Computed values

Calculations on Te substituting for S (site 2 of 3) in InPS3Se (P1) (1 in 18) with DFT-HSE06 yield a cell parameter a of 5.849 Å, a lattice parameter b of 5.997 Å, a c-axis lattice parameter of 6.198 Å, an average distance from the dopant site to its nearest neighbor of 2.433 Å and an atomic volume change ΔΩ/Ω0 of 2.084 %.
With DFT-r2SCAN, we obtain for Ge7Si5 (Pm) a cell parameter a of 6.817 Å, a lattice parameter b of 3.937 Å and a c-axis lattice parameter of 9.643 Å.
With DFT-r2SCAN, we obtain for TiSn3S4Te4 (C2/m) a cell parameter a of 12.87 Å, a lattice parameter b of 8.657 Å and a c-axis lattice parameter of 7.231 Å.
Calculations on gold-site zinc in PdAuAgCu (P4mm) (1 in 8) with DFT-r2SCAN yield a cell parameter a of 2.872 Å, a c-axis lattice parameter of 7.363 Å, a mean dopant–neighbour distance over the 12 closest atoms of 2.780 Å and an atomic volume change ΔΩ/Ω0 of -0.825 %.
Calculations on zinc-site cadmium in zinc metagermanate (ZnGeO3) (Pnma) (1 in 8) with DFT-r2SCAN yield a cell parameter a of 5.104 Å, a lattice parameter b of 7.336 Å, a c-axis lattice parameter of 5.023 Å, a mean dopant–neighbour distance over the 4 closest atoms of 2.203 Å and an atomic volume change ΔΩ/Ω0 of 1.538 %.
With DFT-r2SCAN, we obtain for gallium-site cadmium in Mg8Ga (I4/mmm) (1 in 8) a cell parameter a of 9.427 Å, a c-axis lattice parameter of 4.381 Å, a mean dopant–neighbour distance over the 12 closest atoms of 3.111 Å and an atomic volume change ΔΩ/Ω0 of 0.445 %.
Calculations on Ga5AlP4Sb2 (Pmm2) with DFT-r2SCAN yield a cell parameter a of 4.015 Å, a lattice parameter b of 12.05 Å and a c-axis lattice parameter of 5.680 Å.
Calculations on Nb2CSe2 (P-3m1) with r²SCAN+D3(BJ) yield a cell parameter a of 3.317 Å, a c-axis lattice parameter of 9.030 Å, a crystallographic density Dx of 6.865 g/cc, a nearest-neighbor distance averaged over all atoms of 2.391 Å and an average spacing between adjacent layers of 9.030 Å.
With DFT-r2SCAN, we obtain for PdAuIn2 (P4/mmm) a cell parameter a of 3.346 Å, a c-axis lattice parameter of 6.677 Å, a crystallographic density Dx of 11.84 g/cc, a nearest-neighbor distance averaged over all atoms of 2.874 Å and a minimum interatomic distance of 2.852 Å.
Calculations on ZrTa2C (Cmmm) with DFT-r2SCAN yield a cell parameter a of 4.839 Å, a lattice parameter b of 8.731 Å, a c-axis lattice parameter of 3.085 Å, a crystallographic density Dx of 11.85 g/cc, a nearest-neighbor distance averaged over all atoms of 2.213 Å and a minimum interatomic distance of 2.144 Å.
With DFT-r2SCAN, we obtain for rhodium-site nickel in IrRhZnAl (F-43m) (1 in 8) a cell parameter a of 5.963 Å, a mean dopant–neighbour distance over the 8 closest atoms of 2.571 Å and an atomic volume change ΔΩ/Ω0 of -0.572 %.
Calculations on silver-site lithium in Mg2Sc3Ag (P4/mmm) (25% Li) with DFT-r2SCAN yield a cell parameter a of 3.516 Å, a c-axis lattice parameter of 10.74 Å, a mean dopant–neighbour distance over the 8 closest atoms of 2.999 Å and an atomic volume change ΔΩ/Ω0 of 0.337 %.